Task: estimate the r2SCAN on r2SCAN+rVV10 geometries result for a surface O atom (bonded to Si, and to Hf of the adsorbate; 0.4 Å below the adsorbate-free surface's top heavy atom) beside the adsorbed product of the step Hf-O-H* + GaMe3 → Hf-O-GaMe2* + CH4 (earlier: HfCl4 binds at O-H and loses Cl as HCl, then H2O replaces the grafted group's Cl with OH, releasing HCl (three times)) on silanol-terminated SiO2 (α-cristobalite, (101) face) with 4.9 single ≡Si–OH sites per nm² (adsorbed at an areal density of 0.61/nm²) (remark: the product may have lower forms).
Answer: initial-state Bader charge of O (no core hole) -1.45 e and Bader charge of O with the core hole (hole charge included) -0.82 e

Q: What does r2SCAN on r2SCAN+rVV10 geometries give for a surface O atom (bonded to 3 Hf, and to Zr of the adsorbate; 1.1 Å below the adsorbate-free surface's top heavy atom) beside intact adsorbed Zr(NMe2)4 on hydroxylated monoclinic HfO2(-111), with 2.3 terminal OH and 2.3 bridging OH per nm² (coverage 0.76 per nm²) (remark: at best metastable, as a reacted form is lower)?
A: The initial-state Bader charge of O (no core hole) is -1.36 e and the Bader charge of O with the core hole (hole charge included) is -0.83 e.

Task: estimate the DFT-r2SCAN result for O diffusing interstitially in Al3Nb [I4/mmm] (highest saddle point along the three-dimensional migration path, O adjacent to 3 Al and 2 Nb).
Answer: O Bader charge -1.70 e and volume of the O atom's Bader basin 10.9 Å^3

Q: What does DFT-r2SCAN give for Ge on Al's site next to a vacancy of O in α-Al2O3 [R-3c] (charge +1)?
A: The average Bader charge of 2 O atoms 2.3 Å from the defect center (lower-valued of 2 types at that distance) is -1.60 e, the mean Bader charge on the 2 O atoms in the higher-valued of 2 groups at 2.3 Å from the defect centre is -1.54 e, the Q_Al (Bader, single atom at r = 2.3 Å from the defect centre) is 2.50 e, the Q_Al (Bader, single atom at r = 2.4 Å from the defect centre) is 2.48 e, the Q_Al (Bader, single atom at r = 2.6 Å from the defect centre) is 2.50 e and the Q_O (Bader, single atom at r = 2.6 Å from the defect centre) is -1.69 e.

Q: What does DFT-r2SCAN give for C on O's site next to C on O's site in HfZrO4 [Pc] (polar orthorhombic phase, Hf and Zr in alternate (001) planes, charge -2, on the O site with 2 Hf at 2.12 to 2.24 Å and 2 Zr at 2.15 to 2.26 Å and the O site with 2 Zr at 2.03 to 2.16 Å and 1 Hf at 2.13 Å)?
A: The Q_O (Bader, single atom at r = 4.5 Å from the defect centre) is -1.33 e and the Q_O (Bader, single atom at r = 4.8 Å from the defect centre) is -1.35 e.

Q: What does DFT-r2SCAN give for H at an interstitial site complexed with an Y vacancy in cubic Y2O3 [Ia-3] (charge -2, on the Y site with 6 O at 2.25 to 2.33 Å, atom: O with 1 H at 0.98 Å and 3 Y at 2.33 to 2.42 Å, 1.0 Å from the defect)?
A: The ground-state partial charge on oxygen from Bader analysis is -1.45 e and the Δq_Bader(O) relative to the pristine bulk is 0.02 e.

Task: estimate the DFT-r2SCAN result for In incorporated on the Zn sublattice complexed with Cu incorporated on the Zn sublattice in ZnO (charge 0, atom: O with 3 Zn at 1.99 to 2.03 Å and 1 In at 2.07 Å, 2.1 Å from the defect).
Answer: ground-state partial charge on oxygen from Bader analysis -1.27 e and Δq_Bader(O) relative to the pristine bulk 0.00 e

Q: What does r2SCAN on r2SCAN+rVV10 geometries give for a surface O atom (bonded to 2 H and Zr; donating an H bond to O; 0.9 Å above the adsorbate-free surface's top heavy atom) beside reacted MeSO3H (split into CH3O3S (on Zr) and H (on O)) on hydroxylated monoclinic ZrO2(-111), with 4.5 bridging OH per nm² (coverage 0.75 per nm²) (remark: other products may be lower)?
A: The initial-state Bader charge of O (no core hole) is -1.33 e and the Bader charge of O with the core hole (hole charge included) is -1.02 e.